At the HSE06 level, Ca₃In₁₂Sn (space group #123) shows a DOS within ~0.4 eV of EF of 0.427 states/eV per atom.
At the r2SCAN level, Mn substituting for B in CuBS2 (space group I-42d) (1 in 8) shows a total magnetic moment per cell of 4 Bohr magnetons and a maximum spin magnetic moment on a single atom of 3.857 Bohr magnetons.